Q: What does DD-PBE0 on HSE06 geometries give for Ta on Al's site in wurtzite AlN in P63mc (charge +1, spin 1/2, about Cs symmetry, nucleus: Al with 4 N at 1.86 to 1.93 Å, 2.99 Å from the atom with the most spin, mean of 2 alike) (remark: the isotropic part lacks core polarization)?
A: The isotropic ²⁷Al hyperfine coupling a is 7.50 MHz and the axial ²⁷Al hyperfine coupling b (A∥ = a + 2b) is 0.47 MHz.